Calculations on an O atom (of a hydroxyl; neighbours Zn at 1.96 Å (which has 4 O), Zn at 2.02 Å (4 O), Zn at 2.27 Å (4 O); H at 0.990 Å; 0.99 Å from the defect) at interstitial H (charge +1; as a hydroxyl; nearest metals Zn at 2.3 Å, Zn at 2.5 Å, Ga at 2.6 Å, Zn at 2.8 Å and Ga at 2.9 Å) in amorphous ternary oxide containing gallium and zinc in a mole ratio of 1 to 2 with HSE06 on r2SCAN geometries (remark: such values missed their lab check; a learned potential made the glass; includes a lasting rearrangement of the glass) yield a quadrupole coupling C_Q of ¹⁷O of -4.27 MHz and a field-gradient asymmetry η of 0.23.

With r2SCAN with semicore states, we obtain for an O atom (bonded to 3 In at 2.09 to 2.19 Å) (the higher in coupling of 2 such) in amorphous In-Zn oxide (In:Zn = 5:1) (defect-free, quenched sample 7) (remark: such values missed their lab check; a learned potential made the glass) a quadrupole coupling C_Q of ¹⁷O of 3.70 MHz.

Calculations on an O atom (of a hydroxyl; neighbours Zn at 1.94 Å (which has 4 O), Zn at 2.07 Å (4 O), In at 2.30 Å (6 O); H at 0.985 Å; 0.99 Å from the defect) at an O vacancy holding two H (charge +2; as one H on metal and a hydroxyl; the missing O was bonded to 2 In and 2 Zn; nearest metals Zn at 1.9 Å, In at 2.2 Å, In at 2.5 Å, Zn at 2.6 Å and Ga at 3.3 Å) in amorphous InGaZnO_x (In/Ga/Zn molar ratio 1/1/2) with r2SCAN (remark: such values missed their lab check; a learned potential made the glass) yield a quadrupole coupling C_Q of ¹⁷O of -4.57 MHz and a field-gradient asymmetry η of 0.48.

Calculations on an O atom (bonded to 4 Zn at 1.92 to 2.12 Å) in amorphous ternary oxide containing gallium and zinc in a mole ratio of 1 to 5 (pristine structure from quench run 5) with r2SCAN with semicore states (remark: such values missed their lab check; a learned potential made the glass) yield a quadrupole coupling C_Q of ¹⁷O of -1.81 MHz.